When MoHgF6 (R-3) is calculated with r²SCAN+U, the average volume per atom is 15 Å^3/atom.